Simulation summary

Task: estimate the ωB97X-D3(BJ) result for the gas-phase ligand exchange Cu(acac)2 + SiH2Cl2 → CuH(acac) + SiHCl2OC(CH3)(CHC(CH3)(O)) (acac: acetylacetonate).
Answer: d(Cu–H) of the new bond in the first product 1.50 Å, Mayer's bond order for the new copper-hydrogen bond in the first-listed product 0.94, Hirshfeld stockholder charge on the first product's copper atom 0.52 e, r(Si–O) for the bond formed in the second product 1.72 Å, Mayer bond order (MBO) of the newly formed Si–O bond in the second product 1.53 and Hirshfeld atomic charge of Si in the second reaction product 0.37 e

Task: estimate the ωB97X-D3(BJ) result for gaseous CuH(hfac)⁻ (singlet, anion of: (hexafluoroacetylacetonato)hydridocopper).
Answer: centre-to-ligand Cu–H distance 1.524 Å, distance from the Cu centre to the nearest ligand O atom 1.989 Å, longest Cu–O distance from the central atom to a ligand 2.494 Å, smallest angle between Cu–H and Cu–O bonds at the same Cu atom 117 °, largest hydrogen–copper–oxygen bond angle 162 ° and bond angle ∠(O–Cu–O) 80 °

Task: estimate the ωB97X-D3(BJ) result for gas-phase ligand exchange between CuCl and Si2H6 to form CuH and SiH3SiH2Cl.
Answer: d(Cu–H) of the new bond in the first product 1.49 Å, Mayer's bond order for the new copper-hydrogen bond in the first-listed product 1.02, Hirshfeld stockholder charge on the first product's copper atom 0.20 e, r(Si–Cl) for the bond formed in the second product 2.06 Å, Mayer bond order (MBO) of the newly formed Si–Cl bond in the second product 1.11 and q(Si) (Hirshfeld, reaction site, second product) 0.25 e